DFT results

EuNi2As2 (I4/mmm) by SCAN → net magnetic moment 1.38 μB per atom
Zn2SbI (P-6m2) by PBEsol (remark: without LO-TO splitting) → highest zone-center phonon frequency 142 cm⁻¹
MgVPBr (P4/mmm) by PET-OMat-S (machine-learned potential) → formation energy -0.32 eV per atom
Co (Fm-3m), spins alternating (001) planes by LDA (remark: doubtful: it includes the strain energy of another functional's geometry) → energy relative to the ferromagnetic start 280.2 meV per Co atom
Cl6GeK2Sn (Pm, monoclinic), +1.5% equibiaxial strain in (100), other strain components zero by LDA (remark: doubtful) → hole mass (harmonic mean over directions) 0.987 m_e
InGaO3 (Cm) by AM05 (remark: doubtful) → hole mass (harmonic mean over directions) 3.711 m_e
TiVO4 (P2) by RPBE (remark: doubtful: it includes the strain energy of another functional's geometry) → formation energy -2.62 eV per atom
Ag2Pd7Sn3 (P3m1) by PBEsol → volume 16.2 Å³ per atom